First-principles data

We ran MACE-MPA-0 (machine-learned potential) on ordered Hf0.5Ti0.5ZrO (Pm, #6) (Pm configuration, 62% heteroatomic pairs) and found that its average volume per atom is 15.0 A^3/atom.
When Zr2Ti2Cr3N7 (R3m) is calculated with r2SCAN meta-GGA, the E_form is -1.40 eV per atom.
When PtCo3Al4 (P4/mmm, #123) (+1.5% [110] uniaxial strain) is calculated with HSE06 hybrid DFT, the theoretical Eg is 0.00 eV.
When ordered Ta0.5Nb0.5RuCu2 (Pmm2, #25) (-1% [001] uniaxial strain) is calculated with PET-OMAD-S (machine-learned potential), the strain energy per atom is 0.527 meV atom⁻¹ and the uniaxial normal stress (compression negative) is -1.199 GPa.
When ordered Sn0.5Ge0.5Te2 (P-42c, #112) is calculated with MACE-MPA-0 (machine-learned potential), the elastic tensor component C44 is 11.63 GPa, the Hill-averaged Poisson ratio is 0.324, the polycrystalline longitudinal elastic wave velocity vl is 2.187 km s⁻¹, the shear sound speed (polycrystalline) is 1.115 km s⁻¹ and the Debye temperature (elastic) is 111.6 K.
When FeIr4Ni2Pd (Pm, #6) is calculated with SevenNet-0 (machine-learned potential), the E_form is 0.05 eV per atom.
When In4Hf2GeO12 (P1, #1) is calculated with r2SCAN meta-GGA, the crystal density is 7.915 g/cm^3, the avg. NN distance rNN is 2.007 angstrom, the lattice parameter a is 6.055 angstrom, the cell length b is 6.166 angstrom, the unit cell dimension c is 6.318 angstrom and the Ge-site bond length averaged over the 6 nearest neighbours is 2.034 angstrom.
We ran SG4 on NiAu2CuSn4 (C2/m, #12) and found that its theoretical Eg is 0.00 eV.
We ran HSE06 hybrid DFT on Ga4PAsSb2 (Amm2) and found that its theoretical Eg is 0.72 eV.
When Ir2PtNi (Pmm2, #25) is calculated with HSE06 hybrid DFT (remark: doubtful: it includes the strain energy of another functional's geometry), the E_form is 0.06 eV per atom.
When ordered Mg0.6Hg0.4S0.8Se0.2 (I-4m2, #119) is calculated with r2SCAN meta-GGA, the average volume per atom is 24.6 A^3/atom.
When PdNiSn4 (P4/mmm, #123) (uniaxial [001] strain of +2.25%, laterally clamped) is calculated with BLYP, the electronic DOS in a window of about ±0.2 eV centered on the Fermi energy is 0.508 states/eV per atom, the strain energy per atom is 3.882 meV atom⁻¹ and the uniaxial normal stress (compression negative) is 2.048 GPa.
When Ga2SiSe (Aem2, #39) is calculated with GGA-PBEsol (remark: doubtful: the gap is so narrow that the bands may be crossed or inverted), the theoretical Eg is 0.09 eV.
We ran rev-vdW-DF2 on sulphur dioxide (SO2) (Aea2, #41) (pressure: 6 GPa) and found that its hole effective mass (harmonic mean over directions) is 1.430 m₀.
We ran r²SCAN+rVV10 on C8H7SbS2 (P21) and found that its theoretical Eg is 0.67 eV.
We ran HISS on CrTa4NbGe6 (P2/m) and found that its magnetization M is 0.25 μB/atom.
When In2AlS4 (I-4) is calculated with r2SCAN meta-GGA, the electronic DOS in a window of about ±0.2 eV centered on the Fermi energy is 0.338 states/eV per atom.
We ran B3LYP on SnTiF6 (Fm-3m, #225) and found that its photon energy at which the absorption coefficient reaches 10 μm⁻¹ is 5.788 eV, its reflectivity R(λ = 589 nm) is 5.402 %, its RI at 589 nm is 1.606, its optical extinction coefficient at a wavelength of 589 nm is 0.000, its RI at 193 nm is 2.058 and its optical extinction coefficient at a wavelength of 193 nm is 1.177.
We ran r²SCAN-L on Mg2RuCu (P4/mmm) (+1% biaxial strain in the (110) plane) and found that its average volume per atom is 15.1 A^3/atom.
When ordered Mg0.5Zn0.5S0.75Te0.25 (R3m, #160) is calculated with SevenNet-l3i5 (machine-learned potential), the G_Hill is 15.87 GPa, the modulus of elasticity (Hill average) is 43.12 GPa, the elastic tensor component C11 is 75.38 GPa, the elastic tensor component C12 is 38.42 GPa, the elastic tensor component C13 is 34.34 GPa and the elastic tensor component C33 is 93.69 GPa.
We ran SevenNet-0+D3(BJ) (machine-learned potential) on ordered Zr0.5Ti0.5NiSi (R3m, #160) and found that its elastic tensor component C44 is 44.41 GPa, its Hill-averaged Poisson ratio is 0.377, its polycrystalline longitudinal elastic wave velocity vl is 5.965 km s⁻¹, its shear sound speed (polycrystalline) is 2.654 km s⁻¹ and its Debye temperature (elastic) is 360.1 K.
We ran GGA-PBEsol on Fe2Ir4Cu3 (C2/m) and found that its average volume per atom is 12.6 A^3/atom.
When TiVSi (P4/nmm, #129) is calculated with DFT-LDA (remark: doubtful: it includes the strain energy of another functional's geometry), the E_form is -0.71 eV per atom.
We ran GGA-PBEsol on InAl5As3P3 (P3m1, #156) (-2.25% [11-20] uniaxial strain) (remark: doubtful: the gap is so narrow that the bands may be inverted) and found that its hole effective mass (harmonic mean over directions) is 0.272 m₀.
When TiRu5Al4 (P4/mmm, #123) (pressure: 10 GPa) is calculated with r2SCAN meta-GGA, the average volume per atom is 13.0 A^3/atom.
We ran LC-ωPBE on yttrium fluoride (YF3) (P63/mmc, #194) and found that its theoretical Eg^dir is 15.96 eV.
When ordered Ga0.5Al0.5N (Cm, #8) (+1.5% biaxial strain in (100), no Poisson relaxation) is calculated with r2SCAN meta-GGA, the conduction-band effective mass is 0.24 m₀.
When CdGe2Br6 (C2/m) is calculated with rev-vdW-DF2, the average volume per atom is 29.5 A^3/atom.
When antimony oxybromide (SbOBr) (P4/nmm, #129) is calculated with HSE06+D3, the average volume per atom is 20.2 A^3/atom.
When C4H4As8 (P21/c, #14) is calculated with PBEsol+D3(BJ) (remark: doubtful: it includes the strain energy of another functional's geometry), the E_form is 0.34 eV per atom.
We ran r2SCAN meta-GGA on CsScH2P2O8 (P21/c, #14) (uniaxial [100] strain of +4.5%, laterally clamped) and found that its lowest zone-centre optic mode frequency (negative when imaginary) is 32.40 1/cm, its ε∞ (isotropic average) is 2.672 and its directionally averaged long-wavelength refractive index is 1.635.
When Ga3N2P (R32) is calculated with HSE06 hybrid DFT (remark: doubtful), the hole effective mass (harmonic mean over directions) is 1.925 m₀.